Calculated properties

According to HSE06 on r2SCAN geometries, a Zn atom (bonded to 4 O at 1.91 to 2.09 Å) in low-density amorphous InGaZnO4 (5.53 g/cm³) (defect-free, melt-quenched sample 8) (remark: such values missed their lab check; a learned potential made the glass) has a quadrupole coupling C_Q of ⁶⁷Zn of 20.7 MHz.